Simulation summary

DFT-HSE06 gives Co at the B position (Co_B) in boron nitride (#216) (charge -1, spin 3/2, about Td symmetry, nucleus: Co with 4 N at 1.82 Å, part of the defect and with the most spin) (remark: transition-metal guests' couplings missed their lab check; the orbital term is left out, and may be large) a smallest-magnitude principal value of the ⁵⁹Co hyperfine tensor of -94.6 MHz, an intermediate-magnitude principal value of the ⁵⁹Co hyperfine tensor of -94.6 MHz, a largest-magnitude principal value of the ⁵⁹Co hyperfine tensor of -94.6 MHz and a core-polarisation part of A_iso(⁵⁹Co) of -186 MHz.

DFT-HSE06 predicts that Co at the Si position (Co_Si) in zincblende Si0.5Ge0.5 (an ordered alloy, charge -1, spin 1, about Cs symmetry, nucleus: Co with 4 Ge at 2.36 to 2.41 Å, part of the defect and with the most spin) (remark: transition-metal guests' couplings missed their lab check; the orbital term is left out, and may be large) has a smallest-magnitude principal value of the ⁵⁹Co hyperfine tensor of -33.2 MHz, an intermediate-magnitude principal value of the ⁵⁹Co hyperfine tensor of -54.6 MHz, a largest-magnitude principal value of the ⁵⁹Co hyperfine tensor of -134 MHz and a core-polarisation part of A_iso(⁵⁹Co) of -270 MHz.